Simulation summary

When an ordered monolayer of the thiol C18H38S (R-SH → RS* + ½ H2, R = octadecyl) on clean NiAl(110) surface (3.46 × 10¹⁴ molecules/cm², 2 per cell) is calculated with rev-vdW-DF2 (remark: this kind of calculation missed its lab check; such changes were mostly too negative), the change in work function on coating is -1.30 eV.